Task: estimate the MACE-MPA-0 (machine-learned potential) result for Mg₄IrPdIn₂ (P6̄m2, No. 187).
Answer: bulk modulus 72 GPa

Q: What does HSEsol give for Cu4Zn2SnGeSe8 (C2) (remark: doubtful: it includes the strain energy of another functional's geometry)?
A: The excess enthalpy over a mechanical mixture of I4̄ Cu₂ZnSnSe₄ and I4̄ Cu₂ZnGeSe₄ is 3.897 meV atom⁻¹.

Task: estimate the rev-vdW-DF2 result for HfZrTiVTe8 (Cm).
Answer: formation energy -0.67 eV atom⁻¹

Task: estimate the r²SCAN result for Mg₅MnPt₆ (Immm, No. 71).
Answer: density of states N(E) averaged over approximately EF ± 0.4 eV 0.228 states/eV per atom, spin polarization near the Fermi level -4.03 % and highest spin magnetic moment among all atomic sites 4.208 μ_B